Simulation summary

formula & space group & method & volume [Å³ per atom] \\
\hline
tetragonal Au$_{4}$Ag$_{3}$ & I4/mmm, #139 & PET-OMat-S (machine-learned potential) & 17.9 \\
monoclinic Ba$_{2}$CaZnC$_{4}$O$_{12}$ & Pm, #6 & r2SCAN & 12.6 \\
tetragonal K$_{2}$MgSiS$_{4}$ & I$\bar{4}$2m, #121 & PBEsol & 22.8 \\
NbRu3Al2 & Cmmm & HSEsol & 13.7 \\